First-principles data

4H-silicon carbide (#186), Cl<sub>C</sub>-B<sub>Si</sub> associate, 4H polytype, charge -1, spin 1/2, on the hexagonal site of C and the quasi-cubic site of Si, about C1 symmetry, nucleus: Cl with 2 Si at 2.14 to 2.44 Å and 1 B at 2.31 Å, part of the defect, 2.44 Å from the atom with the most spin / HSE06 / ³⁵Cl nuclear quadrupole coupling constant e²qQ/h -21.6 MHz / asymmetry parameter of the electric-field-gradient (EFG) tensor 0.48 / local spin population from Voronoi analysis 0.019 electrons / atomic s spin population ρ<sub>s</sub> (PAW sphere) 0.005 electrons / site-projected net spin of p character (PAW sphere) 0.011 electrons / d-orbital spin population in the atom's PAW sphere 0.001 electrons
monoclinic zirconia, Ga<sub>Zr</sub>-Cl<sub>O</sub> associate, charge -1, spin 1/2, on the O site with 3 Zr at a mean 2.09 Å, about C1 symmetry, nucleus: Cl with 1 Ga at 2.34 Å and 2 Zr at 2.51 to 2.54 Å, part of the defect, 2.51 Å from the atom with the most spin / PBEsol on HSE06 geometries (remark: this charge is never the stable one) / ³⁵Cl nuclear quadrupole coupling constant e²qQ/h -17.5 MHz / local spin population from Voronoi analysis 0.010 electrons